Computed values

| Crystal | Symmetry | Case | Method | Remark | Result |
|---|---|---|---|---|---|
| cubic RbNiF3 | Pm-3m | - | PBE+U | doubtful | hole conductivity effective mass (directional harmonic mean) 2.660 m0 |
| HfZr3S8 | P1 | uniaxially strained by -2.4% along [100] | GFN1-xTB (tight binding) | - | hole conductivity effective mass (directional harmonic mean) 0.692 m0; energy difference ΔE with respect to the unstrained lattice 3.009 meV per atom; σ_uniaxial (tensile > 0) -1.843 GPa |
| Pb2HfTiS6 | Pmm2 | - | GGA-PBE | doubtful | hole conductivity effective mass (directional harmonic mean) 0.621 m0 |
| ScCl3 (scandium chloride) | R-3 | +1.5% equibiaxial strain in (0001) | DFT-LDA | - | hole conductivity effective mass (directional harmonic mean) 1.005 m0; energy difference ΔE with respect to the unstrained lattice 0.920 meV per atom; average in-plane stress (tensile positive) 0.881 GPa |